Simulation summary

Q: What does ωB97M-V//ωB97X-D3(BJ) give for the dipolar dissociation (DD) channel e⁻ + CF2BrI → I⁻ + [CF2Br]⁺ + e⁻ (gas phase) (remark: not checked against measurements)?
A: The thermodynamic threshold energy at 0 K is 7.36 eV.

Q: What does r2SCAN-D4//ωB97X-D3(BJ) give for the gas-phase electron-impact dissociative ionization SiHBr2I + e⁻ → Br⁺ + SiHBrI + 2e⁻ (remark: not checked against measurements)?
A: The thermodynamic threshold energy at 0 K is 15.53 eV.

Q: What does r2SCAN-D4//ωB97X-D3(BJ) give for the reaction Sn(CF3)(g) + e⁻ → Sn⁻(g) + CF3(g) (remark: not checked against measurements)?
A: The thermodynamic threshold energy at 0 K is 0.80 eV.

Task: estimate the B2GP-PLYP-D3(BJ)//ωB97X-D3(BJ) result for the reaction TiClBr(g) + e⁻ → TiCl⁻(g) + Br(g) (remark: not checked against measurements).
Answer: thermodynamic threshold energy at 0 K 3.31 eV

Q: What does r2SCAN-D4//ωB97X-D3(BJ) give for the gas-phase dissociative ionization e⁻ + Si(OH)2(OEt)2 → Si(OH)(OEt)2⁺ + OH + 2 e⁻ (remark: not checked against measurements)?
A: The thermodynamic threshold energy at 0 K is 11.79 eV.

Task: estimate the CCSD(T)//ωB97X-D3(BJ) result for the gas-phase dissociative ionization e⁻ + TeH(iPr) → Te(iPr)⁺ + H + 2 e⁻ (remark: not checked against measurements).
Answer: thermodynamic threshold energy at 0 K 10.80 eV

Q: What does B2GP-PLYP-D3(BJ)//ωB97X-D3(BJ) give for the gas-phase dissociative electron attachment e⁻ + Mo(MeCp)(CO)2 → Mo(MeCp)(CO)⁻ + CO (remark: not checked against measurements; a ground state's spin is unsure; spin-contaminated; an electronic state is unsure)?
A: The thermodynamic threshold energy at 0 K is 1.57 eV.

Task: estimate the B2GP-PLYP-D3(BJ)//ωB97X-D3(BJ) result for electron-attachment-induced dissociation of gaseous ZnF into F⁻ and a neutral zinc atom (remark: not checked against measurements).
Answer: thermodynamic threshold energy at 0 K -0.43 eV

Task: estimate the ωB97M-V//ωB97X-D3(BJ) result for the gas-phase electron-impact dissociative ionization MgF + e⁻ → F⁺ + Mg + 2e⁻ (remark: not checked against measurements).
Answer: thermodynamic threshold energy at 0 K 21.69 eV

Q: What does ωB97M-V//ωB97X-D3(BJ) give for the gas-phase dissociative ionization e⁻ + MnBr3 → MnBr2 + Br⁺ + 2 e⁻ (remark: not checked against measurements)?
A: The thermodynamic threshold energy at 0 K is 12.70 eV.

Task: estimate the PBE0-D3(BJ)//ωB97X-D3(BJ) result for the gas-phase electron-impact dissociative ionization IrCl(CO)2 + e⁻ → Cl⁺ + Ir(CO)2 + 2e⁻ (remark: not checked against measurements).
Answer: thermodynamic threshold energy at 0 K 16.97 eV

Q: What does ωB97M-V//ωB97X-D3(BJ) give for the gas-phase ion-pair formation e⁻ + TaHCl → TaCl⁺ + H⁻ + e⁻ (remark: not checked against measurements; a ground state's spin is unsure)?
A: The thermodynamic threshold energy at 0 K is 9.62 eV.